When a Zn atom (neighbours O at 1.91, 1.95 and 2.00 Å; H at 1.69 Å; nearest metal Zn at 3.02 Å; 1.69 Å from the defect) at an O vacancy holding one H (charge -1; as H on metal; the missing O was bonded to 2 In and 2 Zn; nearest metals Zn at 1.7 Å, Zn at 1.9 Å, In at 2.7 Å, In at 2.7 Å and Ga at 3.2 Å) in melt-quenched amorphous InGaZnO4 (quench rate 270 K/ps) is calculated with r2SCAN (remark: such values missed their lab check; a learned potential made the glass; metals trap two of the electrons, and in HSE06 such forms are almost never as stable as charge +1; includes a lasting rearrangement of the glass), the ⁶⁷Zn C_Q is -16.8 MHz and the EFG asymmetry parameter η is 0.34.